First-principles data

We ran DFT-LDA on monoclinic PdBrCl (P2/c, monoclinic) ((2+2) SL) (remark: doubtful: the gap is so narrow that the bands may be inverted) and found that its harmonic average of the effective mass of holes over crystal directions is 1.429 m_0. When orthorhombic NaAuO (Cmme, orthorhombic) is calculated with GGA-PBEsol, the average volume per atom is 18.5 Å³ per atom. We ran rev-vdW-DF2 on a sheet of CoTe2 and found that its workfunction is 5.11 eV. We ran r2SCAN+D3(BJ) on a sheet of InGaSSe (remark: doubtful: it includes the strain energy of another functional's geometry) and found that its formation energy is -0.63 eV atom⁻¹. We ran MS2 on a sheet of InGaTe2 and found that its calculated direct band gap is 1.623 eV. We ran HSE06@PBE on trigonal Sn2SiGeC4 (P3m1, trigonal) ((3+3) SL) and found that its calculated band gap is 1.94 eV. We ran PBE+D3(BJ) on an ultrathin sheet of InSbTe3 and found that its calculated band gap is 0.29 eV. We ran GGA-PBEsol on In3GaAl2As6 (P-4m2) and found that its electron effective mass m* is 0.03 m_0. We ran revPBE on rhombohedral InGaAl2P4 (R3m, rhombohedral) ((1+1) SL) and found that its calculated band gap is 1.36 eV. When SrBaHf2O6 (P4/mmm) is calculated with r2SCAN meta-GGA, the calculated band gap is 4.25 eV. When Cd2MgZnS2Se2 (P3m1) (3 + 3 superlattice) is calculated with MACE-MPA-0 (machine-learned potential), the formation energy is -0.83 eV atom⁻¹. We ran SCAN on orthorhombic PdNiSi2 (Pmn21, orthorhombic) and found that its calculated band gap is 0.00 eV.